First-principles data

1. K2HgSnCl6 (P4/mmm): MS2 electronic DOS in a window of about ±0.2 eV centered on the Fermi energy 0.077 states/eV per atom